Calculated properties

1. CaNiIn₄ (space group Cmcm), single-crystalline, (100) top surface, I ∥ [001], specularity parameter p = 0 at all surfaces: r2SCAN + a Boltzmann size-effect model (remark: not checked against measurements; its bulk resistivity comes from a calculation that missed its lab check) thin-film resistivity at 295 K and 5 nm thickness 35.6 μΩ·cm, thin-film resistivity at 295 K and 10 nm thickness 25.9 μΩ·cm, thin-film resistivity at 295 K and 20 nm thickness 20.5 μΩ·cm
2. delafossite CoPtO₂, single-crystalline, (101̄0) top surface, I ∥ [1̄21̄0], specularity parameter p = 0 at all surfaces: r2SCAN + a Boltzmann size-effect model (remark: not checked against measurements; its bulk resistivity comes from a calculation that missed its lab check) thin-film resistivity at 295 K and 5 nm thickness 8.88 μΩ·cm, thin-film resistivity at 295 K and 10 nm thickness 6.07 μΩ·cm, thin-film resistivity at 295 K and 20 nm thickness 4.48 μΩ·cm